Computed values

## Hf2TeBr6 (C2/m)
r2SCAN+rVV10 results
mass that the first step gives off as Br: 4.1 %